crystal & case & method & remark & shortest bond length Ir-Ir [Å] & longest bond length Ir-Ir [Å] & bond length Ir-Cl (to the adsorbate) [Å] & bond length Ir-Mo (to the adsorbate) [Å] \\
\hline
bare Ir(111) surface & surface Ir atom (bonded to 9 Ir, and to Cl and Mo of the adsorbate; 0.1 Å above the adsorbate-free surface's top heavy atom) beside intact adsorbed MoO2Cl2, adsorbed at an areal density of 0.98/nm² & r2SCAN+rVV10 & partly dissociated, with a bond stretched by over 18%; at best metastable, as a reacted form is lower & 2.68 & 2.86 & 2.44 & 3.03 \\